Relaxed structures from a DFT study of O on Sb's site at the Sb core of the 30° Shockley partial in GaSb (F-43m)

They can include metastable forms and reference structures, such as a clean host or a free molecule. Learned potentials proposed many of the starting structures, and made any amorphous part.

The defect in the dipole's cell (Ga288OSb287, charge +1), relaxed in r2SCAN:
576
Lattice="23.1983 -21.2788 1.0439 21.9976 21.2788 -0.9209 0 0 17.3492" pbc="T T T"
Sb 13.513 10.172 -0.389
Ga 31.089 11.09 -0.308
Sb 18.603 6.64 -0.198
Sb 26.137 6.631 -0.164
Ga 21.116 7.509 -0.163
Ga 28.632 7.521 -0.221
Sb 21.076 10.163 -0.175
Sb 28.597 10.178 -0.224
Ga 23.582 11.037 -0.169
Ga 16.038 11.051 -0.249
Sb 16.065 13.717 -0.219
Ga 26.066 14.569 -0.158
Ga 18.688 3.99 -0.128
Ga 26.213 3.978 -0.106
Sb 23.57 13.692 -0.13
Ga 18.587 14.596 -0.143
Sb 26.082 17.222 -0.076
Sb 18.659 17.255 -0.054
Ga 23.845 0.436 0.048
Ga 21.183 18.153 -0.025
Sb 14.041 -0.385 0.141
Ga 16.531 0.482 0.053
Ga 14.447 -2.959 0.241
Ga 29.071 -3.097 0.262
Sb 31.692 -7.509 0.432
Sb 34.23 -3.878 0.433
Ga 34.209 -6.565 0.535
Ga 11.395 -6.327 0.551
O 11.017 -4.382 0.583
Sb 9.032 -7.543 0.653
Ga 6.563 -3.174 0.785
Ga 36.776 -3.032 0.929
Sb 6.663 -0.501 0.937
Ga 4.232 0.469 1.05
Sb 44.598 -0.459 1.183
Ga 42.122 0.449 1.248
Sb 4.578 3.108 1.304
Sb 36.937 -0.385 1.406
Ga 7.147 3.934 1.373
Sb 7.19 6.607 1.477
Ga 37.313 4.075 1.621
Sb 37.346 6.72 1.657
Ga 9.716 7.486 1.69
Sb 12.35 3.011 1.834
Sb 34.833 3.228 1.825
Ga 32.363 7.577 1.799
Sb 32.333 10.221 1.831
Ga 12.253 11.092 1.752
Sb 14.805 6.62 1.862
Sb 29.889 6.644 1.937
Sb 17.303 10.17 1.935
Sb 10.435 -0.85 1.979
Ga 14.858 3.958 1.953
Ga 29.954 3.986 2.004
Sb 22.372 6.621 2.015
Ga 17.323 7.509 1.957
Ga 24.874 7.496 2.007
Sb 24.83 10.147 1.996
Ga 19.819 11.049 1.992
Ga 27.326 11.019 1.956
Sb 19.829 13.708 2.031
Sb 27.284 13.664 1.999
Sb 32.524 -0.434 2.131
Sb 19.949 3.095 2.066
Sb 27.47 3.09 2.065
Ga 22.453 3.97 2.077
Ga 22.338 14.591 2.053
Sb 22.394 17.248 2.144
Ga 24.898 18.145 2.126
Sb 25.141 -0.454 2.208
Ga 20.121 0.45 2.239
Ga 27.633 0.436 2.166
Ga 22.768 -17.267 2.348
Ga 10.386 -3.529 2.267
Sb 17.627 -0.432 2.294
Ga 12.73 0.405 2.294
Sb 20.264 -18.163 2.382
Sb 22.832 -14.612 2.429
Ga 25.345 -13.731 2.44
Ga 22.833 -6.642 2.436
Sb 22.777 -3.987 2.366
Ga 17.757 -3.081 2.363
Ga 25.282 -3.106 2.371
Ga 17.846 -13.7 2.493
Sb 25.369 -11.073 2.47
Sb 17.849 -11.05 2.52
Ga 20.35 -10.176 2.47
Ga 27.886 -10.197 2.518
Sb 20.328 -7.522 2.452
Sb 27.879 -7.536 2.49
Ga 15.289 -6.677 2.515
Sb 15.244 -4.018 2.49
Sb 30.356 -3.982 2.475
Ga 32.866 -3.053 2.529
Ga 12.798 -10.101 2.605
Sb 12.746 -7.407 2.613
Ga 30.393 -6.643 2.573
Sb 32.94 -11.11 2.683
Sb 35.475 -7.506 2.739
Ga 34.812 0.713 2.659
Ga 7.762 -6.746 2.841
Sb 7.849 -4.117 2.853
Ga 38.006 -6.653 2.983
Ga 8.152 0.351 2.994
Sb 38.067 -3.989 3.071
Ga 40.616 -3.122 3.169
Sb 3.055 -0.467 3.218
Ga 0.58 0.454 3.286
Sb 40.889 -0.465 3.402
Ga 38.422 0.405 3.503
Sb 8.46 2.995 3.523
Sb 38.537 3.101 3.731
Ga 36.091 7.622 3.825
Ga 11.002 3.871 3.927
Sb 10.996 6.562 3.891
Sb 13.514 10.175 3.95
Ga 33.629 4.18 3.985
Sb 33.587 6.791 3.98
Ga 13.514 7.495 4.005
Ga 31.08 11.055 4.029
Sb 18.597 6.629 4.142
Ga 28.633 7.513 4.114
Sb 28.59 10.162 4.113
Ga 16.035 11.06 4.091
Sb 16.055 13.728 4.124
Sb 16.154 3.091 4.163
Sb 31.213 3.096 4.156
Ga 18.671 3.975 4.215
Ga 26.209 3.967 4.229
Sb 26.14 6.621 4.171
Ga 21.11 7.507 4.176
Sb 21.081 10.163 4.161
Ga 23.588 11.044 4.169
Sb 23.587 13.702 4.209
Ga 18.578 14.599 4.204
Ga 26.087 14.587 4.186
Sb 26.179 17.244 4.241
Ga 31.282 0.413 4.31
Sb 23.718 3.085 4.256
Sb 18.638 17.259 4.302
Ga 21.158 18.153 4.327
Sb 28.813 -0.456 4.39
Sb 21.402 -0.449 4.396
Ga 23.891 0.435 4.371
Ga 16.304 0.452 4.436
Sb 24.002 -18.162 4.51
Ga 26.526 -17.27 4.523
Sb 18.998 -3.988 4.545
Ga 21.501 -3.1 4.513
Ga 19.022 -17.266 4.569
Sb 19.08 -14.607 4.643
Sb 26.596 -14.614 4.612
Ga 21.581 -13.724 4.605
Sb 21.596 -11.066 4.636
Ga 24.104 -10.187 4.634
Sb 24.088 -7.531 4.615
Ga 26.6 -6.656 4.642
Ga 19.06 -6.642 4.612
Sb 26.547 -4 4.563
Ga 13.969 -3.121 4.648
Ga 29.054 -3.102 4.606
Sb 13.806 -0.477 4.564
Ga 29.125 -13.747 4.674
Sb 29.159 -11.079 4.698
Ga 16.589 -10.171 4.693
Sb 16.56 -7.522 4.68
Sb 11.498 -4.024 4.723
Sb 14.078 -11.005 4.754
Ga 31.681 -10.187 4.823
Sb 31.697 -7.508 4.767
Sb 34.25 -3.88 4.767
Ga 11.546 -6.668 4.872
Ga 34.218 -6.567 4.868
Sb 9.061 -7.58 4.977
Ga 6.703 -3.156 5.099
Ga 36.821 -3.074 5.247
Sb 6.922 -0.494 5.22
Ga 34.902 0.709 5.173
Ga 4.417 0.443 5.335
Sb 44.513 -0.457 5.555
Ga 42.034 0.454 5.636
Sb 4.603 3.099 5.628
Sb 37.186 -0.452 5.691
Ga 7.152 3.948 5.68
Sb 7.197 6.619 5.795
Ga 37.336 4.092 5.907
Sb 37.346 6.737 5.975
Ga 9.723 7.491 6.019
Sb 34.875 3.208 6.074
Ga 12.253 11.097 6.089
Sb 12.326 3.025 6.191
Sb 14.799 6.619 6.205
Ga 32.349 7.576 6.185
Sb 32.331 10.211 6.189
Ga 14.851 3.955 6.296
Ga 29.941 3.982 6.304
Sb 22.376 6.623 6.35
Sb 29.878 6.636 6.278
Ga 17.321 7.508 6.294
Ga 24.878 7.499 6.339
Sb 17.305 10.169 6.268
Sb 24.835 10.151 6.333
Ga 19.823 11.047 6.327
Ga 27.332 11.025 6.294
Sb 27.318 13.674 6.334
Sb 32.752 -0.376 6.411
Sb 19.952 3.092 6.401
Sb 27.459 3.084 6.406
Ga 22.453 3.97 6.413
Sb 19.838 13.706 6.364
Ga 22.347 14.594 6.386
Ga 24.941 18.152 6.436
Ga 20.132 0.445 6.537
Ga 27.58 0.431 6.549
Sb 22.427 17.251 6.462
Sb 17.652 -0.453 6.56
Sb 25.102 -0.462 6.575
Sb 20.246 -18.158 6.726
Ga 22.756 -17.264 6.69
Sb 22.755 -3.992 6.701
Ga 17.741 -3.105 6.708
Ga 25.263 -3.113 6.707
Sb 22.824 -14.608 6.769
Ga 17.848 -13.696 6.823
Ga 25.337 -13.722 6.778
Sb 25.367 -11.064 6.807
Ga 20.342 -10.172 6.806
Sb 20.314 -7.519 6.789
Sb 27.887 -7.527 6.825
Ga 22.82 -6.645 6.773
Sb 15.259 -4.015 6.788
Sb 30.38 -3.961 6.804
Ga 32.894 -3.013 6.849
Ga 12.564 0.425 6.776
Sb 17.841 -11.047 6.854
Ga 27.887 -10.19 6.854
Ga 15.307 -6.666 6.861
Ga 30.406 -6.628 6.906
Sb 32.943 -11.107 7.018
Ga 12.839 -10.219 6.969
Sb 12.829 -7.583 6.979
Sb 35.47 -7.502 7.081
Ga 10.306 -3.273 7.086
Ga 7.812 -6.742 7.174
Ga 37.998 -6.646 7.334
Sb 7.824 -4.104 7.262
Sb 38.048 -3.981 7.441
Ga 40.591 -3.105 7.525
Sb 3.112 -0.457 7.483
Ga 7.947 0.471 7.505
Ga 0.635 0.455 7.565
Sb 10.293 -0.686 7.751
Sb 40.763 -0.438 7.8
Ga 38.277 0.51 7.943
Sb 8.399 3.082 7.887
Sb 38.499 3.177 8.085
Sb 10.986 6.58 8.234
Ga 36.104 7.573 8.184
Ga 10.977 3.896 8.273
Ga 33.641 4.013 8.298
Sb 33.622 6.67 8.307
Ga 13.509 7.504 8.342
Sb 13.515 10.181 8.286
Ga 16.041 11.057 8.426
Ga 31.069 11.06 8.366
Sb 16.175 3.091 8.495
Sb 31.178 3.119 8.483
Ga 18.678 3.987 8.548
Sb 18.607 6.639 8.477
Sb 26.128 6.62 8.511
Ga 21.118 7.513 8.512
Ga 28.622 7.499 8.454
Sb 21.084 10.168 8.499
Sb 28.587 10.151 8.451
Ga 23.59 11.045 8.506
Sb 16.066 13.722 8.456
Sb 23.59 13.702 8.545
Ga 18.588 14.602 8.532
Ga 26.092 14.583 8.515
Ga 31.41 0.476 8.554
Sb 23.712 3.081 8.595
Ga 26.205 3.968 8.568
Sb 26.138 17.238 8.597
Sb 18.672 17.26 8.622
Sb 21.346 -0.452 8.743
Sb 28.918 -0.45 8.687
Ga 23.836 0.429 8.724
Ga 16.466 0.456 8.73
Ga 21.202 18.155 8.655
Sb 24.013 -18.162 8.836
Ga 26.535 -17.269 8.847
Sb 14.025 -0.481 8.824
Ga 19.014 -17.257 8.916
Sb 26.601 -14.613 8.938
Ga 21.574 -13.72 8.946
Sb 24.089 -7.528 8.949
Sb 18.994 -3.99 8.888
Sb 26.554 -3.994 8.893
Ga 21.491 -3.103 8.858
Ga 29.066 -3.1 8.933
Sb 19.068 -14.599 8.986
Ga 29.13 -13.751 9.003
Sb 21.592 -11.062 8.973
Sb 29.159 -11.081 9.032
Ga 16.585 -10.184 9.038
Ga 24.103 -10.185 8.973
Sb 16.562 -7.532 9.027
Ga 26.604 -6.653 8.977
Ga 19.056 -6.643 8.961
Ga 14.028 -3.143 8.969
Sb 14.088 -11.059 9.138
Sb 31.692 -7.508 9.106
Sb 34.229 -3.876 9.107
Ga 31.68 -10.187 9.159
Ga 11.595 -6.814 9.188
Ga 34.209 -6.563 9.209
Sb 11.62 -4.204 9.19
Sb 9.071 -7.589 9.32
Ga 6.628 -3.13 9.455
Ga 36.775 -3.029 9.603
Sb 6.657 -0.456 9.614
Ga 4.219 0.476 9.724
Sb 44.602 -0.456 9.86
Ga 42.124 0.451 9.923
Sb 4.569 3.116 9.978
Ga 7.121 3.984 10.046
Sb 36.937 -0.38 10.08
Sb 7.181 6.643 10.152
Ga 37.31 4.087 10.309
Sb 37.337 6.734 10.356
Ga 9.716 7.496 10.366
Ga 12.254 11.097 10.427
Sb 12.364 3.048 10.504
Sb 34.831 3.231 10.503
Sb 14.813 6.638 10.536
Ga 32.357 7.565 10.475
Sb 32.335 10.203 10.506
Ga 14.87 3.98 10.619
Sb 29.886 6.632 10.612
Ga 17.331 7.52 10.629
Sb 17.31 10.179 10.608
Ga 27.335 11.03 10.627
Sb 10.375 -0.689 10.69
Sb 19.947 3.092 10.739
Sb 27.467 3.085 10.739
Ga 29.951 3.977 10.679
Sb 22.374 6.624 10.69
Ga 24.876 7.501 10.681
Sb 24.838 10.154 10.67
Ga 19.825 11.056 10.664
Sb 19.835 13.715 10.703
Sb 27.326 13.681 10.664
Ga 22.345 14.597 10.721
Sb 32.525 -0.433 10.807
Ga 27.631 0.432 10.84
Ga 22.45 3.971 10.751
Sb 22.427 17.253 10.82
Ga 24.945 18.147 10.806
Sb 25.139 -0.459 10.881
Ga 12.733 0.444 10.927
Ga 20.107 0.445 10.911
Ga 22.768 -17.266 11.022
Sb 22.774 -3.991 11.03
Ga 25.279 -3.111 11.041
Sb 17.619 -0.449 10.953
Sb 20.263 -18.161 11.055
Sb 22.831 -14.61 11.102
Ga 25.344 -13.731 11.114
Sb 25.366 -11.072 11.143
Ga 20.343 -10.175 11.148
Sb 20.319 -7.522 11.13
Ga 22.826 -6.645 11.112
Sb 15.265 -4.014 11.143
Sb 30.354 -3.983 11.147
Ga 17.747 -3.101 11.057
Ga 17.84 -13.698 11.174
Sb 17.84 -11.048 11.201
Ga 27.885 -10.201 11.192
Sb 27.877 -7.539 11.163
Ga 15.304 -6.666 11.205
Ga 30.392 -6.644 11.247
Ga 32.864 -3.052 11.203
Ga 12.84 -10.214 11.342
Ga 34.813 0.715 11.336
Sb 32.941 -11.102 11.359
Sb 12.825 -7.576 11.371
Sb 35.475 -7.501 11.414
Ga 10.354 -3.27 11.373
Ga 7.821 -6.73 11.509
Sb 7.86 -4.088 11.569
Ga 38.006 -6.65 11.656
Sb 38.068 -3.987 11.743
Ga 8.124 0.447 11.669
Ga 40.618 -3.12 11.841
Sb 3.062 -0.463 11.902
Ga 0.585 0.453 11.965
Sb 40.891 -0.464 12.077
Ga 38.424 0.405 12.179
Sb 8.433 3.06 12.199
Sb 38.538 3.1 12.409
Ga 10.994 3.88 12.593
Sb 10.995 6.569 12.568
Ga 36.091 7.626 12.551
Sb 13.515 10.178 12.625
Ga 33.629 4.181 12.664
Sb 33.586 6.792 12.66
Ga 13.513 7.499 12.677
Ga 31.083 11.057 12.697
Sb 16.155 3.091 12.83
Sb 31.213 3.097 12.833
Sb 18.599 6.631 12.814
Sb 26.142 6.622 12.846
Ga 21.111 7.509 12.85
Ga 28.635 7.514 12.786
Sb 21.083 10.166 12.834
Sb 28.592 10.163 12.785
Ga 23.591 11.047 12.842
Ga 16.036 11.062 12.764
Sb 16.055 13.729 12.797
Ga 26.093 14.59 12.842
Sb 23.72 3.086 12.929
Ga 18.671 3.977 12.887
Ga 26.211 3.969 12.903
Sb 23.592 13.705 12.876
Ga 18.579 14.599 12.875
Sb 26.206 17.246 12.948
Ga 23.894 0.437 13.042
Ga 31.282 0.413 12.986
Sb 18.641 17.258 12.97
Ga 21.161 18.152 12.992
Sb 28.813 -0.456 13.065
Sb 21.407 -0.449 13.062
Ga 16.305 0.45 13.086
Sb 24.002 -18.163 13.185
Ga 19.023 -17.266 13.246
Ga 26.525 -17.268 13.202
Sb 19.037 -3.993 13.207
Sb 26.548 -4.001 13.235
Ga 21.529 -3.099 13.191
Sb 13.807 -0.486 13.195
Sb 19.08 -14.607 13.319
Sb 26.596 -14.612 13.288
Ga 21.582 -13.725 13.281
Sb 21.597 -11.067 13.311
Ga 24.105 -10.188 13.31
Sb 24.089 -7.531 13.288
Ga 26.602 -6.658 13.317
Ga 19.065 -6.645 13.303
Ga 13.978 -3.133 13.291
Ga 29.054 -3.102 13.28
Ga 29.123 -13.744 13.361
Sb 29.158 -11.076 13.379
Ga 16.588 -10.17 13.382
Sb 16.563 -7.522 13.37
Sb 31.696 -7.507 13.442
Sb 34.248 -3.88 13.441
Sb 14.079 -10.999 13.526
Ga 31.681 -10.185 13.5
Ga 11.55 -6.656 13.525
Ga 34.217 -6.567 13.543
Sb 9.068 -7.578 13.663
Sb 11.521 -4.012 13.7
Ga 6.739 -3.153 13.797
Ga 34.901 0.707 13.85
Ga 36.819 -3.076 13.919
Sb 6.934 -0.493 13.886
Ga 4.427 0.441 14.022
Sb 44.515 -0.459 14.232
Ga 42.036 0.452 14.312
Sb 4.603 3.098 14.307
Sb 37.185 -0.456 14.364
Ga 7.151 3.944 14.381
Sb 7.198 6.615 14.486
Ga 37.341 4.079 14.593
Sb 37.357 6.722 14.671
Ga 9.722 7.489 14.698
Sb 34.876 3.206 14.751
Ga 12.253 11.095 14.765
Sb 12.309 3.002 14.86
Sb 14.792 6.608 14.878
Ga 32.357 7.592 14.862
Sb 17.301 10.164 14.942
Sb 32.334 10.236 14.867
Ga 14.839 3.939 14.959
Ga 29.945 3.993 14.98
Sb 22.376 6.624 15.024
Sb 29.884 6.651 14.953
Ga 17.315 7.501 14.965
Ga 24.878 7.496 15.013
Sb 24.83 10.146 15.007
Ga 19.819 11.043 14.999
Ga 27.326 11.014 14.966
Sb 19.834 13.702 15.036
Sb 27.28 13.658 15.002
Sb 32.751 -0.376 15.087
Sb 19.957 3.098 15.073
Sb 27.463 3.092 15.08
Ga 22.459 3.973 15.087
Ga 22.344 14.59 15.053
Sb 22.409 17.248 15.134
Ga 24.917 18.149 15.108
Sb 25.106 -0.458 15.248
Sb 17.667 -0.438 15.217
Ga 27.584 0.437 15.223
Ga 20.151 0.454 15.205
Sb 20.249 -18.161 15.4
Ga 22.759 -17.266 15.366
Sb 22.827 -14.61 15.444
Sb 15.338 -4.017 15.393
Sb 22.774 -3.99 15.379
Ga 17.828 -3.08 15.374
Ga 25.277 -3.11 15.384
Ga 12.557 0.387 15.394
Ga 17.853 -13.697 15.503
Ga 25.339 -13.723 15.456
Sb 25.37 -11.065 15.483
Sb 17.85 -11.048 15.534
Ga 20.351 -10.176 15.486
Ga 27.889 -10.19 15.535
Sb 20.328 -7.522 15.468
Sb 27.889 -7.527 15.502
Ga 15.293 -6.669 15.55
Ga 22.832 -6.644 15.451
Sb 30.379 -3.96 15.48
Ga 32.894 -3.014 15.525
Ga 30.407 -6.627 15.582
Sb 32.942 -11.108 15.696
Ga 12.803 -10.082 15.712
Sb 35.469 -7.503 15.756
Sb 12.748 -7.385 15.757
Ga 7.762 -6.767 15.845
Ga 37.998 -6.648 16.008
Sb 7.83 -4.139 15.993
Sb 38.046 -3.983 16.113
Ga 10.392 -3.526 16.248
Ga 40.59 -3.11 16.194
Sb 3.115 -0.462 16.162
Ga 7.997 0.372 16.181
Ga 0.637 0.453 16.242
Sb 10.362 -0.835 16.459
Sb 40.766 -0.445 16.473
Ga 38.279 0.495 16.617
Sb 8.422 3.011 16.559
Sb 38.508 3.158 16.759
Ga 10.976 3.877 16.949
Sb 10.986 6.565 16.909
Ga 36.098 7.592 16.857
Ga 33.643 4.016 16.972
Sb 33.623 6.677 16.981
Ga 13.507 7.493 17.017
Ga 31.411 0.48 17.229
Sb 16.177 3.106 17.167
Sb 31.179 3.124 17.158
Sb 23.719 3.089 17.27
Sb 21.354 -0.445 17.417
Sb 28.919 -0.447 17.362
Sb 24.015 -18.164 17.514
Ga 26.538 -17.274 17.526
Ga 21.518 -3.095 17.537
Ga 19.019 -17.262 17.591
Sb 26.603 -14.617 17.616
Ga 21.58 -13.723 17.621
Sb 21.602 -11.065 17.649
Ga 24.109 -10.184 17.649
Sb 24.097 -7.527 17.626
Ga 19.069 -6.643 17.634
Sb 19.022 -3.986 17.565
Sb 26.559 -3.99 17.572
Sb 19.077 -14.604 17.66
Ga 29.133 -13.758 17.69
Sb 29.161 -11.086 17.714
Ga 16.591 -10.179 17.713
Sb 16.569 -7.525 17.7
Ga 26.61 -6.648 17.653
Sb 14.083 -11.025 17.813
Ga 31.68 -10.189 17.836
